r²SCAN+U predicts that Mo2Sm2O7 (No. 88) has an incompressibility of 195 GPa.

DFT (r2SCAN) predicts that Y2Ni4PdAs3 (P-4m2) has a formation energy per atom of -0.79 eV atom⁻¹.

DFT (r2SCAN) predicts that HfMnZnS4 (No. 74) has an electric field gradient (EFG) Vzz at zinc nuclei of -2.87 ×10²¹ V/m², an asymmetry parameter of the electric field gradient at Zn of 0.79, a Zn quadrupolar coupling constant CQ (absolute value) of 8.48 MHz, a maximum zinc nuclear quadrupole resonance (NQR) frequency of 2.32 MHz, an electric field gradient (EFG) Vzz at manganese nuclei of 2.61 ×10²¹ V/m² and an asymmetry parameter of the electric field gradient at Mn of 0.23.

DFT (r2SCAN) predicts that CuNi3Sr2Ge4 (No. 115) has a formation energy per atom of -0.45 eV atom⁻¹.

DFT (r2SCAN) predicts that Au5Cu4Ta (No. 123) has an ωp of 6.18 eV, an rms band velocity at the Fermi level of 7.78 ×10⁵ m/s, a resistivity–mean free path product (ρλ) of 10.6 ×10⁻¹⁶ Ω m², an ωp,min of 5.00 eV, a largest principal plasma frequency of 6.70 eV and a ρλ product along the best axis of 8.95 ×10⁻¹⁶ Ω m².

DFT (r2SCAN) predicts that LaNiSb (P63mc) has a G-modulus of 34.4 GPa, a modulus of elasticity of 91.1 GPa, a Poisson's ratio of 0.32, a D_calc of 7.42 g/cc, a bulk modulus B of 84.4 GPa and a universal elastic anisotropy index of 0.40.

DFT (r2SCAN) gives InMn2AgS4 (No. 121) a 5p-projected electron count per In site in the occupied bands of 1.6, a 3p-projected electron count per S site in the occupied bands of 4.9 and a S 3p-band center vs. VBM (occupied states) of -2.82 eV.

DFT (r2SCAN) predicts that Au2Mg5Sr (No. 71) has a formation energy per atom of -0.46 eV atom⁻¹.

DFT (r2SCAN) gives SnAlRh4Mg2 (No. 123) an ωp of 4.64 eV, an rms band velocity at the Fermi level of 7.62 ×10⁵ m/s, a resistivity–mean free path product (ρλ) of 20.7 ×10⁻¹⁶ Ω m², an ωp,min of 4.54 eV, a largest principal plasma frequency of 4.70 eV and a ρλ product along the best axis of 20.4 ×10⁻¹⁶ Ω m².

r²SCAN+U gives RuMnBiO6 (No. 102) a Bi-6s N(EF) per eV per Bi atom of 0.065, a Bi-6p N(EF) per eV per Bi atom of 0.005, a Mn-3d N(EF) per eV per Mn atom of 0.10, a Ru-4d N(EF) per eV per Ru atom of 0.085 and an O-2p N(EF) per eV per O atom of 0.047.

r²SCAN+rVV10 predicts that Ba3Th2HfAs6 (C2/m) has an electric field gradient (EFG) Vzz at thorium nuclei of 6.56 ×10²¹ V/m², an asymmetry parameter of the electric field gradient at Th of 0.01, a Th quadrupolar coupling constant CQ (absolute value) of 494 MHz, a maximum thorium nuclear quadrupole resonance (NQR) frequency of 148 MHz, an electric field gradient (EFG) Vzz at hafnium nuclei of 0.58 ×10²¹ V/m² and an asymmetry parameter of the electric field gradient at Hf of 0.07.

DFT (r2SCAN) predicts that Al3Mn2Nb3 (No. 71) has a G-modulus of 51.1 GPa, a modulus of elasticity of 135 GPa, a Poisson's ratio of 0.32, a D_calc of 6.13 g/cc, a bulk modulus B of 120 GPa and a universal elastic anisotropy index of 8.2.

r²SCAN shifted to the HSE06 gap predicts that TaP2O7 (Pa-3) has a long-wavelength index of refraction of 1.89, an ε∞ of 3.57, a real part of the complex refractive index at 589 nm of 1.33, a direct-transition absorption onset at α = 1 × 10⁴ cm⁻¹ of 1.57 eV, a calculated optical absorption onset relative to Eg of 0.05 eV and a direct-transition absorption onset at α = 10 × 10⁴ cm⁻¹ of 1.66 eV.

DFT (r2SCAN) gives PdRuMgSc (No. 99) a DOS at EF of 0.45 per eV per atom.

r²SCAN+rVV10 gives Np3ScK4S8 (No. 166) a net magnetization of 0.75 μB per atom.

DFT (r2SCAN) predicts that GaRh9W2 (No. 123) has a worst-axis ρ0λ of 16.2 ×10⁻¹⁶ Ω m².

r²SCAN+rVV10 gives Bi2GaKRb2 (No. 72) a minimum Ga–Bi interatomic distance of 2.84 angstrom, a minimum K–Bi interatomic distance of 3.52 angstrom and a minimum Rb–Bi interatomic distance of 3.60 angstrom.

DFT (r2SCAN) predicts that In8Ca (No. 139) has an average Bader charge of Ca of 1.34 e and an average Bader charge of In of -0.17 e.

DFT (r2SCAN) predicts that Ta2TiS4 (No. 12) has a calculated VBM–CBM gap of 0.00 eV.

DFT (r2SCAN) gives MoNaK2O3F3 (No. 102) a formation energy per atom of -2.60 eV atom⁻¹.

DFT (r2SCAN) gives AlCuPdNi (No. 119) a Ni-3d N(EF) per eV per Ni atom of 0.32, a Pd-4d N(EF) per eV per Pd atom of 0.12, a Cu-3d N(EF) per eV per Cu atom of 0.11 and an Al-3p N(EF) per eV per Al atom of 0.26.

r²SCAN+rVV10 gives Ga2PtI6Cl2 (No. 12) an average volume per atom of 36.0 Å3/atom.

r²SCAN+U gives WVO4 (No. 60) a μ_V of 1.55 μB and a μ_W of 0.52 μB.

r²SCAN+U predicts that SnSc2FeO6 (No. 1) has a 5p-projected electron count per Sn site in the occupied bands of 0.9, a Sn 5p-band center vs. VBM (occupied states) of -5.44 eV, a 2p-projected electron count per O site in the occupied bands of 5.1 and an O 2p-band center vs. VBM (occupied states) of -3.80 eV.

DFT (r2SCAN) predicts that Sc2Au2Zn15 (R-3m) has a 3d-projected electron count per Sc site in the occupied bands of 2.3, a Sc 3d-band center vs. EF (occupied states) of -1.62 eV, a 5d-projected electron count per Au site in the occupied bands of 9.8, an Au 5d-band center vs. EF (occupied states) of -5.07 eV, a 3d-projected electron count per Zn site in the occupied bands of 10 and a Zn 3d-band center vs. EF (occupied states) of -7.80 eV.

r²SCAN+rVV10 gives NaFr2As (No. 194) an electric field gradient (EFG) Vzz at arsenic nuclei of 3.53 ×10²¹ V/m², an asymmetry parameter of the electric field gradient at As of 0.00, an As quadrupolar coupling constant CQ (absolute value) of 26.5 MHz and a maximum arsenic nuclear quadrupole resonance (NQR) frequency of 13.3 MHz.

DFT (r2SCAN) predicts that HfTiAu (P4/nmm) has a net magnetization of 0.00 μB per atom.

r²SCAN+rVV10 gives C8H3Cl2CuNO4 (P21/c) a minimum C–H interatomic distance of 1.09 angstrom, a minimum C–N interatomic distance of 1.15 angstrom, a minimum C–O interatomic distance of 1.26 angstrom, a nearest-neighbour spacing d(C–C) of 1.39 angstrom, a minimum C–Cl interatomic distance of 1.72 angstrom and a minimum Cu–O interatomic distance of 1.94 angstrom.

DFT (r2SCAN) gives SrAu2GaAl (P4/nmm) a C11 of 128 GPa, a C12 of 36.7 GPa, a C13 of 69.0 GPa, a C33 of 116 GPa, a C44 of 35.0 GPa and a C66 of 20.5 GPa.

r²SCAN+U shifted to the HSE06 gap gives Ba4CaMo3O12 (Immm) a refractive index na at 589 nm of 2.70, an index of refraction for b-polarized light (589 nm) of 2.48 and a RI at 589 nm (along c) of 1.92.

DFT (r2SCAN) predicts that InPd2 (No. 12) has an average Bader volume per Pd atom of 17.1 Å3 and an average Bader volume per In atom of 15.3 Å3.

DFT (r2SCAN) predicts that BaNa4O3 (No. 9) has an average volume per atom of 17.8 Å3/atom.